DFT results

Task: estimate the HSE result for Zn2SSe [R3m] (+1% biaxial strain in the (0001) plane).
Answer: theoretical smallest valence-to-conduction band gap at the same k-point 2.608 eV